Computed values

r2SCAN run on Ta adatom on the Si-terminated C40 TaSi2(10-11) surface, surface atoms repositioned to the most stable arrangement identified in the cell of the ideal termination (remark: not checked against measurements; its lowest form is Ta on Si's site plus Si adatom; a lower path may exist) finished: Vineyard attempt frequency (across [010]) = 5.0 THz, magnitude of the saddle's imaginary frequency (across [010]) = 1.5 THz
r2SCAN run on amorphous 1:4:1 indium-gallium-zinc oxide, H atom (nearest O at 0.995 and 2.49 Å; its O has Zn at 1.89 Å (which has 4 O), Ga at 2.03 Å (5 O), Ga at 2.29 Å (5 O)) at interstitial H (charge 0; as a hydroxyl; nearest metals Ga at 2.1 Å, Ga at 2.4 Å, Zn at 2.4 Å, Ga at 2.6 Å and Ga at 3.3 Å) (remark: a learned potential made the glass; it may ionize in a larger cell; this form is never the stable one in HSE06) finished: net s spin on the atom (in its PAW sphere) = -0.001 electrons
ωB97M-V//PBE0-D3(BJ) run on gas-phase reaction Ru(dmpd)2 → Ru(dmpd) + dmpd, dmpd: 2,4-dimethylpentadienyl (remark: not checked against measurements; unsure, as CCSD(T) disagrees) finished: bond dissociation enthalpy at 298 K = 465.4 kJ/mol, Gibbs energy of reaction at 298 K and 1 bar = 391 kJ/mol, Gibbs energy of reaction at 500 K and 1 bar = 341 kJ/mol, Gibbs energy of reaction at 700 K and 1 bar = 291 kJ/mol
PBE0-D3(BJ)//ωB97X-D3(BJ) run on production of CHF2⁻ plus C2F5 by dissociative attachment of a free electron to vapor-phase CF3CF2CHF2, parent molecule: 1,1,1,2,2,3,3-heptafluoropropane (remark: not checked against measurements) finished: thermochemical threshold energy at 0 K = 3.18 eV
r2SCAN-D4//ωB97X-D3(BJ) run on gas-phase ion-pair formation e⁻ + tmeda → CH2NMe2⁺ + CH2NMe2⁻ + e⁻, parent molecule: tetramethylethylenediamine (remark: not checked against measurements) finished: thermochemical threshold energy at 0 K = 8.73 eV
r2SCAN ΔSCF on r2SCAN+rVV10 geometries run on clean TiN(100) slab, C atom (bonded to 2 H and 2 C) of intact adsorbed EtCOOH, surface coverage 0.86 nm⁻² (remark: its lab check passed, but had no case like this; at best metastable, as a reacted form is lower; the hole is probably overscreened in this small cell; a charge-transfer final state, so the main line may lie higher) finished: core-level C 1s binding energy (from the Fermi level, calibrated to one measured line) = 287.06 eV
HSE06 on r2SCAN geometries run on amorphous 3:1:2 indium-gallium-zinc oxide, O atom (bonded to 2 In and 2 Zn; 3.15 Å from the defect) at interstitial H (charge -1; as H on metal; nearest metals Zn at 1.7 Å, Zn at 1.7 Å, In at 3.0 Å, In at 3.2 Å and Ga at 3.3 Å) (remark: such values missed their lab check; a learned potential made the glass; the structure isn't a minimum in HSE06; usually not the lowest form at this charge; includes a lasting rearrangement of the glass) finished: quadrupole coupling C_Q of ¹⁷O = -2.23 MHz
RPBE run on Cu(100)-supported Ti3 cluster, putative global minimum, unreacted with the surface (remark: the same calculation in r2SCAN+rVV10 missed its lab check) finished: binding energy per atom against isolated adatoms (positive if bound) = 0.69 eV, energy to detach one atom as an isolated adatom = 1.20 eV, energy per atom relative to the bulk metal = 1.04 eV, binding energy per atom against free atoms (positive if bound) = 3.77 eV
transition-state theory on RPBE with PBEsol's prefactor run on single Rh adatom on the Rh_0.75Pt_0.25 surface alloy on Rh(111) (alloyed in the top layer only) (remark: not checked against measurements; functionals disagree on its spin; the added element's arrangement is assumed) finished: rate per path of hopping in the easiest direction (25 °C) = 1.6e+09 s⁻¹, rate per path of hopping in the easiest direction (100 °C) = 6.8e+09 s⁻¹, rate per path of hopping in the easiest direction (250 °C) = 3.4e+10 s⁻¹, rate per path of hopping in the easiest direction (400 °C) = 8.5e+10 s⁻¹
RPBE//rev-vdW-DF2 run on the reaction Cu(acac)2* → Cu(acac)* + acac* on Al-terminated θ-CuAl2(001) precovered with 21.9 Cu per nm², 1.83 nm² cell, acac: acetylacetonate (remark: the surface itself rearranges; the layer rearranges into a lower form than its reference; an adsorbed state may be short-lived; it may split as it lands; the barrier may be far too high, as the path may not begin at the reactant's lowest pose; counts from the reactant's rearranged layer; the layer is metastable; the top lies below the separated reactants or products) finished: activation barrier from the adsorbed reactant = -0.06 eV
B3LYP-D4/C-PCM run on second intermediate in the aqueous cleavage of the Si-O bond of Si(OH)-O at a corner of the cube Si8O12, whose other corners bear H (a cluster model of SiO2) by HF with H3O⁺, 3 further explicit waters, etchant at 1 mol/L, its parts already together, associative path; at this point: adduct finished: Si-O distance (bond to the leaving group) = 1.674 Å, Si-F distance (new bond) = 1.839 Å, angle between the new bond and the bond to the leaving group = 86 degrees
PBEsol ΔSCF on r2SCAN+rVV10 geometries run on (101) surface of α-cristobalite SiO2 with a single-silanol density of 4.9 nm⁻², Mo atom (in ClH3MoO3; bonded to 3 O and Cl, and to 2 O of the surface) of the adsorbed product of the step O-MoCl2(OH)2* + H2O → O-MoCl(OH)3* + HCl (earlier: MoCl5 binds at O-H and loses Cl as HCl, then H2O replaces the grafted group's Cl with OH, releasing HCl (twice)), surface coverage 0.61 nm⁻² (remark: not checked against measurements; the product may have lower forms; about the mean of a spin-split line; functionals disagree widely; less sure for a transition metal in a compound) finished: core-level Mo 3d5/2 binding-energy shift (relative to Mo bonded to 6 C in gaseous hexacarbonylmolybdenum) = 2.67 eV